Simulation summary

r2SCAN on r2SCAN+rVV10 geometries run on clean InP(110) surface, C atom (bonded to 3 H and C) of intact adsorbed acetic acid, coverage 0.68 per nm² finished: Bader atomic charge q(C) in the electronic ground state = 0.00 e, Bader atomic charge q(C) in the core-hole final state, hole charge counted = -1.14 e, screening electrons gained by the adsorbate with the core hole (Bader count, which overstates charge transfer) = 0.16